| Formula | Symmetry | Theory | Rigidity modulus [GPa] | Young's modulus [GPa] |
|---|---|---|---|---|
| Hf$_5$ZrN$_6$ | P3m1 | DFT-r2SCAN | 170 | 421 |
| BaYCuFeO5 | P4mm | DFT-r2SCAN | 66 | 168 |
| MnIr$_2$Zn | Fm$\bar{3}$m | DFT-r2SCAN | 107 | 278 |
| Na$_2$PdF$_4$ | P2$_1$/c | r²SCAN+rVV10 | 18 | 48 |
| BaPdIn$_6$ | P4/mmm | DFT-r2SCAN | 24 | 63 |
| Cr$_2$Mn$_3$Ga | P$\bar{3}$m1 | DFT-r2SCAN | 66 | 159 |
| MnTaO$_4$ | I4$_1$md | DFT-r2SCAN | 90 | 235 |
| GdAuAl2 | Cmcm | DFT-r2SCAN | 61 | 153 |
| BaCo$_2$Si$_2$ | I4/mmm | DFT-r2SCAN | 53 | 130 |
| Bi$_{16}$Ge$_{16}$TcTe$_{47}$ | P1 | r²SCAN+rVV10 | 12 | 31 |
| Hf$_5$N$_4$ | P$\bar{3}$m1 | DFT-r2SCAN | 151 | 376 |
| Sc$_4$BiS$_2$ | Pnma | r²SCAN+rVV10 | 47 | 120 |
| Ba$_3$CoO$_5$ | Pnma | DFT-r2SCAN | 28 | 74 |
| Mo2RhB2 | Pnnm | DFT-r2SCAN | 156 | 401 |
| La$_{16}$CdNi$_7$Ir$_8$O$_{48}$ | P$\bar{1}$ | r²SCAN+U | 51 | 139 |
| LaAu$_4$In$_2$ | I4/mmm | DFT-r2SCAN | 29 | 80 |
| YSBr | Pmmn | r²SCAN+rVV10 | 17 | 43 |
| rock-salt LaSe | Fm-3m | DFT-r2SCAN | 34 | 88 |
| HfTa2N | P4/nmm | DFT-PBEsol | 82 | 220 |
| Li$_3$Cd$_3$Sn | P6$_3$/m | DFT-r2SCAN | 24 | 60 |
| Y$_4$N$_3$S | R$\bar{3}$m | DFT-r2SCAN | 102 | 246 |
| Sr$_3$AlGe$_2$ | C2/m | DFT-r2SCAN | 17 | 42 |
| Na$_2$Mg$_5$InSn$_2$ | P6$_3$/mmc | DFT-r2SCAN | 17 | 42 |
| As$_4$Se$_3$ (tetraarsenic triselenide) | R$\bar{3}$m | r²SCAN+rVV10 | 25 | 62 |